DFT results

| crystal | method | remark | computed optical band gap (Tauc) [eV] | refractive index (633 nm) |
|---|---|---|---|---|
| amorphous Hf76Zr11Si7Ti6 oxide | r2SCAN with HSE06's shift | a learned potential made the glass | 4.627 | 2.081 |